orthorhombic Ag₂HgSiSe₂S₂ (#42) by r2SCAN meta-GGA -> m*_DOS (electrons) 0.14 m_e, effective conduction band density of states (300 K) 1.4e+18 per cm³, energy separation between the two lowest conduction bands 2.21 eV, hole effective mass mh* 0.84 m_e, valence-band density-of-states effective mass 1.4 m_e, effective valence band density of states (300 K) 4e+19 per cm³
B2 TiRe by r2SCAN meta-GGA -> wavelength of the reflectance dip 650 nm, reflectance at the dip minimum 42 %
triclinic MnH₃C₇O₃ (#2) by r2SCAN+rVV10 -> magnetization M 0.00 μB per atom
monoclinic Mn₄As₃ (#12) by r2SCAN meta-GGA (remark: metallic, and in good metals electrons carry most of the heat) -> Pugh's ductility index (B/G) 1.74, longitudinal speed of sound 4.33 km/s, shear sound velocity 2.47 km/s, average acoustic velocity 2.75 km/s, characteristic Debye temperature Θ 317 K, glass limit of κ_lat 0.78 W/(m·K)
cubic Pd₃Te (#225) by r2SCAN meta-GGA -> L* value 79, CIE 1976 a* coordinate -6, CIE b* 10, metric chroma C*ab 12
trigonal YTiTaO₆ (#163) by r2SCAN shifted to the HSE06 gap -> static refractive index n(0) 2.08, high-frequency dielectric constant ε∞ 4.34, index of refraction n for 589 nm light 2.13, double refraction at long wavelengths 0.121, double refraction for 589 nm light 0.132, νd 30
monoclinic Ag₂In (#15) by r2SCAN meta-GGA -> main component Vzz of the EFG tensor at Ag 1.18 ×10²¹ V/m², EFG asymmetry (Ag) 0.64, main component Vzz of the EFG tensor at In 2.71 ×10²¹ V/m², EFG asymmetry (In) 0.35, size of the In NMR quadrupolar coupling CQ 50.6 MHz, maximum indium nuclear quadrupole resonance (NQR) frequency 8.35 MHz
cubic ScAg₃ (#223) by r2SCAN meta-GGA -> ⟨ε2^inter⟩ (800–2500 nm) 23
tetragonal YMnFeP₂ (#119) by r2SCAN meta-GGA -> N(EF) 0.31 per eV per atom
rhombohedral CePuO₄ (#166) by HSE06 hybrid DFT -> calculated direct band gap 2.88 eV
Dy5Ni2Sb (I4/mcm) by r2SCAN meta-GGA -> average atomic basin volume of dysprosium from Bader analysis 20.5 Å3, average atomic basin volume of nickel from Bader analysis 25.1 Å3, average atomic basin volume of antimony from Bader analysis 39.0 Å3
monoclinic PtCu₄Si (#12) by r2SCAN meta-GGA -> shear modulus 44.3 GPa, modulus of elasticity in tension 123 GPa, Poisson ratio (ν) 0.39, density ρ 10.7 g/cc, inverse volume compressibility 183 GPa, universal anisotropy index A^U 6.6
SrYPd4 (F-43m) by r2SCAN meta-GGA -> unscreened plasma energy of the conduction electrons 3.86 eV, lowest volume plasmon energy Ep 8.37 eV, plasmonic quality factor −ε1/ε2 at 633 nm 0.42, solar absorptivity of the opaque material 41 %, T_vis of a 10 nm film 28 %, ⟨ε2^inter⟩ (800–2500 nm) 33
Cs2AsOF5 (I4mm) by r2SCAN meta-GGA -> compression modulus 18 GPa
orthorhombic La₂PdO₄ (#64) by r2SCAN meta-GGA -> La 5d PDOS per atom integrated over occupied states 1.2, occupied La 5d band centre relative to the VBM -2.44 eV, La 4f PDOS per atom integrated over occupied states 0.2, occupied La 4f band centre relative to the VBM -1.50 eV, Pd 4d PDOS per atom integrated over occupied states 8.6, occupied Pd 4d band centre relative to the VBM -2.30 eV
hexagonal MgAg₂In (#194) by r2SCAN meta-GGA -> N(EF) 0.27 per eV per atom